AgHg3F7 (C2/m) was studied in r²SCAN shifted to the HSE06 gap, where its refractive index (589 nm, 15° from c) equals 1.78, its index of refraction at 47° to the a-axis for a wavelength of 589 nm equals 1.79 and its RI at 589 nm (along b) equals 1.85.

Within r²SCAN shifted to the HSE06 gap, SrCu2F8 (I422) is found to have a real part of the refractive index at 589 nm with the electric field perpendicular to c of 1.57 and a real part of the refractive index for E ∥ c at 589 nm of 1.71.

Within r²SCAN+U shifted to the HSE06 gap, BaLaCuCoO5 (P4mm) is found to have a real part of the refractive index at 589 nm with the electric field perpendicular to c of 2.69 and a real part of the refractive index for E ∥ c at 589 nm of 2.42.

Within r²SCAN+rVV10 shifted to the HSE06 gap, PdPTe (Pbcn) is found to have a refractive index along the a axis at 589 nm of 3.58, a RI at 589 nm (along b) of 5.75 and a real part of the refractive index for E ∥ c at 589 nm of 5.24.

Within r²SCAN+rVV10 shifted to the HSE06 gap, SrPb3Br8 (R-3m) is found to have a real part of the refractive index at 589 nm with the electric field perpendicular to c of 2.19 and a real part of the refractive index for E ∥ c at 589 nm of 2.09.

Within r²SCAN+rVV10 shifted to the HSE06 gap, NaBeInF4 (P21/m) is found to have a refractive index (589 nm, 38° from c) of 1.64, an index of refraction at 48° to the a-axis for a wavelength of 589 nm of 1.77 and a RI at 589 nm (along b) of 1.87.

La7Nb3W4O30 (P-1) was studied in r²SCAN shifted to the HSE06 gap, where its refractive index at 589 nm for light polarized at 18° to b equals 2.17, its refractive index (589 nm, 45° from c) equals 2.18 and its refractive index along the a axis at 589 nm equals 2.32.

Within r²SCAN+rVV10 shifted to the HSE06 gap, NaPu2Br6 (R3) is found to have a real part of the refractive index at 589 nm with the electric field perpendicular to c of 1.97 and a real part of the refractive index for E ∥ c at 589 nm of 1.63.

Within r²SCAN shifted to the HSE06 gap + SOC, PbHfBr6 (C2/m) is found to have a RI at 589 nm (along b) of 2.14, a refractive index (589 nm, 22° from c) of 2.31 and an index of refraction at 38° to the a-axis for a wavelength of 589 nm of 2.38.

Within r²SCAN+rVV10 shifted to the HSE06 gap, AgPb2PaS5 (Cmc21) is found to have a refractive index along the a axis at 589 nm of 3.26, a RI at 589 nm (along b) of 3.26 and a real part of the refractive index for E ∥ c at 589 nm of 2.98.

BaRuTaO6 (P312) was studied in r²SCAN shifted to the HSE06 gap, where its real part of the refractive index at 589 nm with the electric field perpendicular to c equals 2.29 and its real part of the refractive index for E ∥ c at 589 nm equals 2.08.

Within r²SCAN+U shifted to the HSE06 gap, ZnFe(CO3)2 (P-1) is found to have a refractive index along c* at a wavelength of 589 nm of 1.66, a refractive index at 589 nm for light polarized at 43° to b of 1.90 and an index of refraction at 14° to the a-axis for a wavelength of 589 nm of 1.91.